Computed values

crystal  symmetry  case  functional  mean distance from P to 4 C neighbours (for the defect's P) [Å]
3C-SiC  F-43m  Al on Si's site next to P on Si's site, 3C polytype, charge 0, Cs symmetry  RPBE at r2SCAN's lattice  1.819